germanium(II) sulfide (space group R$\bar{3}$m, #166) | DFT-LDA (remark: doubtful: the gap is so narrow that the bands may be crossed or inverted) | calculated band-gap energy: 0.1 eV; vs experimental value: GeS (Pnma): band gap = 1.8 eV (300 K)
MnFe$_{7}$ (space group Fm$\bar{3}$m, #225) | r2SCAN meta-GGA (remark: doubtful: two programs disagree under PBEsol) | mean atomic volume: 12 Å3/atom